First-principles data

| Compound | Method | Remark | Theoretical Tauc optical gap [eV] | n (λ = 633 nm) |
|---|---|---|---|---|
| SiBaOxNy glass (Si:Ba = 95:5, O:N = 81:19) | r2SCAN with HSE06's shift | a learned potential made the glass | 5.237 | 1.579 |